First-principles data

a-InGaZnO (In:Ga:Zn = 4:2:3), Zn atom (neighbours O at 1.93, 2.03, 2.31 and 2.31 Å; H at 1.61 Å; nearest metal In at 3.16 Å; 1.61 Å from the defect) at an O vacancy with one H 3.5 Å away (charge -1; as H on metal; the missing O was bonded to 3 In and 1 Zn; the metals nearest to the vacant site are In at 1.9 Å, In at 2.2 Å, In at 2.2 Å, In at 2.4 Å and Zn at 2.9 Å)
functional: LAK ΔSCF on r2SCAN geometries
remark: not checked against measurements; a learned potential made the glass; it may ionize in a larger cell; metals trap two of the electrons, and in HSE06 such forms are almost never as stable as charge +1; without the cell's charged background, about 0.2 eV higher per unit of positive charge
zinc 2p core-level binding energy minus its mean value in the film without defects: -0.32 eV

a-InGaZnO (In:Ga:Zn = 2:1:1), Zn atom (neighbours O at 1.82, 1.95, 2.01 and 2.12 Å; nearest metal Ga at 2.83 Å; 3.87 Å from the defect) at interstitial H (charge +1; as a hydroxyl; nearest metals Zn at 2.5 Å, In at 2.5 Å, Ga at 2.7 Å, In at 2.7 Å and In at 2.9 Å)
functional: r2SCAN ΔSCF
remark: not checked against measurements; a learned potential made the glass; includes a lasting rearrangement of the glass; without the cell's charged background, about 0.2 eV higher per unit of positive charge
zinc 2p core-level binding energy minus its mean value in the film without defects: -0.05 eV